## low-density amorphous structure of InGaZnO4 at 4.75 grams per cubic centimetre, Ga atom (bonded to 5 O; to 4 O without the defect; 2.10 Å from the defect) at an O vacancy (charge +2; the missing O was bonded to 1 In, 1 Ga and 1 Zn; nearest metals Ga at 2.1 Å, In at 2.5 Å, Zn at 2.5 Å, In at 3.3 Å and Ga at 3.4 Å)
r2SCAN results
remark: such values missed their lab check; a learned potential made the glass
quadrupole interaction constant C_Q of the ⁷¹Ga nucleus: -18.8 MHz
EFG tensor asymmetry: 0.56

## amorphous In-Ga-Zn-O (In:Ga:Zn = 1:3:6), Ga atom (bonded to 4 O; 2.07 Å from the defect) at an O vacancy (charge +2; the missing O was bonded to 1 Ga and 3 Zn; nearest metals Ga at 2.1 Å, Zn at 2.4 Å, Zn at 2.4 Å, Zn at 2.6 Å and Zn at 2.9 Å)
HSE06 on r2SCAN geometries results
remark: such values missed their lab check; a learned potential made the glass; includes a lasting rearrangement of the glass
quadrupole interaction constant C_Q of the ⁷¹Ga nucleus: 20.7 MHz

## amorphous In-Ga-Zn-O (In:Ga:Zn = 1:2:1), Ga atom (bonded to 4 O; 3.24 Å from the defect) at an O vacancy (charge 0; the missing O was bonded to 1 In, 2 Ga and 1 Zn; nearest metals Ga at 1.6 Å, In at 1.6 Å, Zn at 1.9 Å, Ga at 3.2 Å and Ga at 3.2 Å)
r2SCAN results
remark: such values missed their lab check; a learned potential made the glass; includes a lasting rearrangement of the glass
quadrupole interaction constant C_Q of the ⁷¹Ga nucleus: 15.3 MHz
EFG tensor asymmetry: 0.66

## Ga2O3 with an amorphous structure, Ga atom (with a share of the trapped electrons; neighbours O at 1.90, 1.90, 1.92 and 2.25 Å; nearest metal Ga at 2.48 Å; 1.78 Å from the defect) at an O vacancy (charge 0; the missing O was bonded to 4 Ga; nearest metals Ga at 1.5 Å, Ga at 1.8 Å, Ga at 2.3 Å, Ga at 2.3 Å and Ga at 3.4 Å)
r2SCAN results
remark: such values missed their lab check; a learned potential made the glass
quadrupole interaction constant C_Q of the ⁷¹Ga nucleus: -20.2 MHz
EFG tensor asymmetry: 0.26

## a-GaZnO (Ga:Zn = 2:1), Ga atom (bonded to 5 O at 1.87 to 2.18 Å), quenched structure 2, no defects
LAK on r2SCAN geometries results
remark: such values missed their lab check; a learned potential made the glass; the sign means little, as η is near 1
quadrupole interaction constant C_Q of the ⁷¹Ga nucleus: 13.8 MHz

## amorphous In-Ga-Zn oxide (In:Ga:Zn = 1:3:2), Ga atom (bonded to 4 O at 1.83 to 1.86 Å) (the higher in coupling of 2 such), defect-free, quenched sample 2
HSE06 on r2SCAN geometries results
remark: such values missed their lab check; a learned potential made the glass
quadrupole interaction constant C_Q of the ⁷¹Ga nucleus: 20.3 MHz

## amorphous In-Ga-Zn-O (In:Ga:Zn = 1:4:1), Ga atom (bonded to 4 O; to 5 O without the defect; 2.40 Å from the defect) at an O vacancy (charge 0; the missing O was bonded to 3 Ga; nearest metals Ga at 1.6 Å, Ga at 1.7 Å, Ga at 2.4 Å, Ga at 2.8 Å and Ga at 3.2 Å)
r2SCAN results
remark: such values missed their lab check; a learned potential made the glass; the sign means little, as η is near 1
quadrupole interaction constant C_Q of the ⁷¹Ga nucleus: -19.7 MHz
EFG tensor asymmetry: 0.95

## amorphous In-Ga-Zn-O (In:Ga:Zn = 5:1:3), Ga atom (bonded to 4 O; 3.54 Å from the defect) at interstitial H (charge +1; as a hydroxyl; nearest metals Zn at 2.4 Å, In at 2.5 Å, In at 2.8 Å, In at 3.0 Å and In at 3.1 Å)
r2SCAN results
remark: such values missed their lab check; a learned potential made the glass; the sign means little, as η is near 1
quadrupole interaction constant C_Q of the ⁷¹Ga nucleus: 18.0 MHz
EFG tensor asymmetry: 0.90